Mg3Mo2O10H2 (P21/c, No. 14) by r2SCAN shifted to the HSE06 gap -> direct absorption edge (α = 1 μm⁻¹) 5.67 eV, theoretical absorption onset relative to the band gap 0.02 eV, direct absorption edge (α = 10 μm⁻¹) 5.78 eV, absorption coefficient at 589 nm from direct transitions 0.00 per μm, photovoltaic efficiency limit of a 0.5 μm film from direct optical transitions 0.0 %
Mn5P4 (I4/m, No. 87) by r2SCAN -> E_form -0.5 eV atom⁻¹
Ca8Al3 (P-1) by r2SCAN -> volume scaling exponent of the magnetic moment -0.10, bulk modulus (K) 27.8 GPa
LaNiIn3 (Pnma) by r2SCAN -> resistivity–mean free path product along the worst axis 54.0 ×10⁻¹⁶ Ω m²
Ti4C2AsSe (P-6m2, No. 187) by r2SCAN -> bulk modulus K 177 GPa
brownmillerite GaMnSr2O5 by r2SCAN+U -> rigidity modulus 62.0 GPa, modulus of elasticity in tension 160 GPa, Poisson's ratio 0.29, ρ_calc 5.25 g/cc, bulk modulus (K) 126 GPa, universal anisotropy factor A_U 0.28
YbSeO3F (P21/c, No. 14) by r2SCAN -> bulk modulus K 71 GPa
Ga2Ni4Y2Ca (C2/m, No. 12) by r2SCAN -> per-atom electron population of the occupied Y(4d) states 2.1, occupied Y 4d band center relative to the Fermi level -2.18 eV, per-atom electron population of the occupied Ni(3d) states 8.9, occupied Ni 3d band center relative to the Fermi level -1.88 eV, per-atom electron population of the occupied Ga(4s) states 1.3, occupied Ga 4s band center relative to the Fermi level -7.03 eV
Ga2BaTe2Se2 (Cccm, No. 66) by r2SCAN+rVV10 -> bulk modulus K 29 GPa
K7O12Cl (R-3, No. 148) by r2SCAN -> E_hull 42 meV per atom, E_coh per atom 3.10 eV atom⁻¹, ρ_calc 2.41 g/cc
Ga4IrCa (Cmcm, No. 63) by r2SCAN -> hyperbolic bandwidth 0.00 eV, average interband ε₂ between 800 and 2500 nm 50
InMnO3 (P21/m, No. 11) by HSE06 -> theoretical electronic band gap 2.8 eV
PdRb4As2S8 (P-1, No. 2) by r2SCAN+rVV10 -> single-crystal elastic constant C45 0.5 GPa, single-crystal elastic constant C46 1.3 GPa, single-crystal elastic constant C56 -2.0 GPa
FeNiN (P4/mmm, No. 123) by r2SCAN -> average Bader charge of Ni 0.29 e, average Bader charge of Fe 1.12 e, average Bader charge of N -1.41 e
TiBaSe3 (P63/mmc, No. 194) by r2SCAN+rVV10 -> λ at the reflectance dip 530 nm, R_min at the reflectivity dip 26 %
SnNaRbO3 (C2/c, No. 15) by r2SCAN shifted to the HSE06 gap -> direct absorption edge (α = 1 μm⁻¹) 3.91 eV, theoretical absorption onset relative to the band gap 0.16 eV, direct absorption edge (α = 10 μm⁻¹) 4.90 eV, absorption coefficient at 589 nm from direct transitions 0.00 per μm, photovoltaic efficiency limit of a 0.5 μm film from direct optical transitions 0.2 %